First-principles data

WV3C4 in P-3m1 by GFN1-xTB (tight binding) → compression modulus 195 GPa
SnHgSeTe in P4/mmm by PET-OMAD-S (machine-learned potential) → compression modulus 53 GPa
AlSc2N3 in P-3m1 by MACE-MPA-0 (machine-learned potential) → compression modulus 214 GPa
Ga2Al2SiO8 in C2/m by MACE-MPA-0 (machine-learned potential) → compression modulus 172 GPa